Computed values

r²SCAN+rVV10 gives an O atom (in C3H8O2Ti; bonded to H and Ti; accepting an H bond from O, donating an H bond to O) of the adsorbed product of the step (O)2Ti(OiPr)2* + H2O → (O)2Ti(OH)(OiPr)* + iPrOH (earlier: Ti(OiPr)4 binds at O-H and loses OiPr as iPrOH, then the grafted group loses OiPr as iPrOH to another O-H) on hydroxylated anatase TiO2(001), with 4.7 terminal OH per nm² (coverage 0.78 per nm²) (remark: the real surface's full reconstruction is left out; the product may have lower forms) a bond length O-H of 0.97 Å, a bond length O-Ti of 1.83 Å, a hydrogen-bond length from H to its acceptor (accepted from O) of 2.05 Å, a hydrogen-bond length from H to its acceptor (donated to O) of 1.97 Å and a height above the adsorbate-free surface's top heavy atom of 1.7 Å.
spin-polarized r²SCAN+rVV10 on geometries relaxed without spin predicts that a wurtzite AlN(0001) capacitor with short-circuited Cr(001) electrodes (thickness 8 cation planes, bcc-Cr strained in plane to the ferroelectric, atomically sharp interfaces, monodomain) (remark: the same calculation in HSE06 missed its lab check; sensitive to spin) has an electron barrier (interface that the polarization points away from) of 2.58 eV, an electron barrier (interface that the polarization points toward) of 2.42 eV, a hole barrier (interface that the polarization points away from) of 2.35 eV and a hole barrier (interface that the polarization points toward) of 2.51 eV.
BEEF-vdW + harmonic transition-state theory on rescaled rev-vdW-DF2 geometries and vibrations gives outward diffusion of O at the Al/Ru-terminated RuAl(110) surface (1.3 O atoms/nm², from its most stable site up to 2.15 Å deep to that on the surface) (remark: not checked against measurements; almost no barrier, so only a formal rate) a log10 of the rate constant in s⁻¹ (200 °C) of 13.0, a log10 of the rate constant in s⁻¹ (300 °C) of 13.1 and a log10 of the rate constant in s⁻¹ (400 °C) of 13.1.
r²SCAN on HSE06 geometries gives N on O's site next to a vacancy of Al in θ-Al2O3 (C2/m) (charge -3, spin 1/2, on the Al site with 4 O at a mean 1.77 Å and the O site with 3 Al at a mean 1.83 Å, about Cs symmetry, nucleus: O with 4 Al at 1.78 to 2.06 Å, 2.56 Å from the atom with the most spin) a quadrupole coupling eQVzz/h of ¹⁷O of -0.94 MHz and a net spin on the atom (in its Voronoi cell) of 0.020 electrons.
HSE06 on r²SCAN geometries predicts that AlN (P63mc) with S on 6.25% of the N sites (3.0×10²¹ cm⁻³) (periodic array of neutral dopants, at the undoped r2SCAN lattice, no spin-orbit coupling) (remark: not checked against measurements) has a mean energy of the minority-spin S p level in the valence band (above the valence band edge) of 0.000 eV, a bottom of the minority-spin S p level in the valence band (above the valence band edge) of -0.060 eV, a top of the minority-spin S p level in the valence band (above the valence band edge) of 0.14 eV, a filling of the minority-spin S p level in the valence band of 100 % and a share on S of the minority-spin S p level in the valence band of 29 %.
LAK on r²SCAN geometries gives AlP (F-43m) with Mg on 6.25% of the Al sites (1.5×10²¹ cm⁻³) (periodic array of neutral dopants, at the undoped r2SCAN lattice, no spin-orbit coupling) (remark: not checked against measurements) a Fermi level below the valence band edge of 0.159 eV and a Fermi level below the conduction band edge of 2.520 eV.
r²SCAN+rVV10//rev-vdW-DF2 predicts that Si3H8 adsorbed on Ni/Si-terminated NiSi(111) precovered with 1.9 dmap per nm² (1.54 nm² cell, dmap: 1-dimethylamino-2-propoxide) (remark: the same calculation in rev-vdW-DF2 missed its lab check on clean surfaces; an adsorbed state may be short-lived; it may split as it lands; the layer has a lower arrangement that the search missed; the clean surface's cell may differ in width) has a change in adsorption energy from the clean surface (positive if weaker) of 0.21 eV.
DD-r²SCAN gives Mg on Hf's site next to a vacancy of O in monoclinic HfO2 (P21/c) (on the O site with 4 Hf neighbours at a mean 2.20 Å, net spin 1 μB at charge -1 and 0 μB at charge -2, in a metastable form at charge -1) (remark: such values missed their lab check) a vertical emission energy if radiative (electron capture at charge -1) of 0.73 eV and a vertical photoionization energy (electron release from charge -2) of 2.78 eV.
HSE06 gives interstitial H near the interface of SiO2 on GaN(1-100) (0.9 Å into the amorphous SiO2 from interface 2, bonded to 1 O at charge +1, bonded to 1 Si at charge -1) (remark: one site in one model; its depth differs with its charge; this method missed its lab check; includes rebonding) a mass-weighted displacement ΔQ between the charge states (+1/-1) of 9.6 amu^½ Å.
HSE06-D3(BJ)//r²SCAN+rVV10 gives the reaction O-WCl4* + H2O2 → O-WCl3(OOH)* + HCl (co-reactant's ligand exchange; following O-H* + WCl5 → O-WCl4* + HCl; the grafted W is bonded to one O and one OH of the surface) on α-cristobalite SiO₂(101) with 4.9 Q3 silanols (single Si-OH) per nm² (surface supercell of 1.63 nm²) (remark: not checked against measurements) an adsorption energy before reaction (negative if bound) of -1.21 eV, a reaction energy (from the separated reactants to the separated products) of 0.03 eV, a reaction energy (from the separated reactants to the separated products, at the best site found) of -0.21 eV, a reaction energy (from the separated reactants to the adsorbed products, before desorption) of -0.23 eV and a desorption energy of the gaseous product of 0.25 eV.
LDA on PBEsol geometries predicts that the amorphous phase of Ti₆₀Al₁₅C₂₅ (rapidly cooled from the liquid state) (remark: some light atoms bonded to each other; a learned potential made the glass) has a density of states at the Fermi level of 0.84 states/(eV atom).
ωB97M-V with measured sublimation enthalpies gives W(C₆H₆)₂(g) + 9 CH₃OH(g) → W(s) + 9 CO(g) + 12 CH₄(g) (remark: this method missed its lab check) a reaction enthalpy at 298 K of -5.14 eV.
r²SCAN on r²SCAN+rVV10 geometries predicts that a surface O atom (bonded to 2 H and Zr; donating an H bond to I; 1.0 Å above the adsorbate-free surface's top heavy atom) beside reacted HI (split into I (on Zr) and H (on O)) on hydroxylated monoclinic ZrO2(-111), with 4.5 bridging OH per nm² (coverage 0.75 per nm²) (remark: other products may be lower) has a Bader charge of O (ground state) of -1.33 e and a Bader charge of O (with the core hole, counting its charge) of -0.90 e.
r²SCAN ΔSCF on r²SCAN+rVV10 geometries predicts that a C atom (in C8H19N2OW; bonded to 3 H and C; one of 6 alike) of the adsorbed product of the step O-W(NtBu)2(NMe2)* + H2O → O-W(NtBu)2(OH)* + HNMe2 (earlier: W(NtBu)2(NMe2)2 binds at O-H and loses NMe2 as HNMe2) on amorphous InGaZnO₄ with a surface OH density of 6.9 nm⁻² (areal coverage of 0.86 per square nanometer) (remark: its lab check passed, but had no case like this; one small patch, and a learned potential made the glass; the surface is metastable, as it has a lower form; the product may have lower forms) has a core-level C 1s binding energy (from the vacuum level of the adsorbate-free surface, calibrated to one measured line) of 289.54 eV.
r²SCAN ΔSCF on r²SCAN+rVV10 geometries predicts that a Mg atom (bonded to 4 C, and to 2 N of the surface) of intact adsorbed MgCp2 on bare GaN (101̄0) substrate (areal coverage of 1.01 per square nanometer) (remark: its lab check passed, but had no case like this; partly dissociated, with a bond stretched by over 18%; its calibration, in a metal, may not carry over) has a core-level Mg 2p3/2 binding energy (from the vacuum level of the adsorbate-free surface, calibrated to one measured line) of 55.88 eV.
r²SCAN+rVV10 predicts that a cluster of 6 Cu atoms on adsorbate-free Ge(100) in the p(2×2) buckled-dimer reconstruction (best structure from the search, no reaction with the substrate) (remark: this method missed its lab check; an atom lies within the surface; may include a change of the surface itself; includes the cost of raising sunken adatoms to the surface; includes a change of depth between the clusters; rests on an intact structure that is metastable against reacting with the surface) has an energy to detach one atom as an isolated adatom of 0.09 eV.